Formula  Space group  Case  Theory  Remark  ²⁷Al isotropic hyperfine coupling constant [MHz]  ²⁷Al anisotropic hyperfine constant b (A∥ = a + 2b) [MHz]
w-aluminium nitride  -  nitrogen-on-aluminum antisite (N_Al), charge -3, spin 1/2, about C1 symmetry, nucleus: Al with 4 N at 1.81 to 1.90 Å, 2.33 Å from the atom with the most spin  r²SCAN on HSE06 geometries  the isotropic part lacks core polarization  4.73  2.02
alpha-Al2O3  R-3c  interstitial H, charge 0, spin 1/2, about S6 symmetry, nucleus: Al with 6 O at 1.85 to 1.98 Å, 2.77 Å from the atom with the most spin, mean of 6 alike  r²SCAN on HSE06 geometries  this charge is never the stable one; the isotropic part lacks core polarization  -2.56  0.70